{"compound": "Mg4Sc5Ni", "space_group": "P4/mmm", "method": "HSE06", "remark": "without LO-TO splitting", "top optical phonon [cm⁻¹]": 266}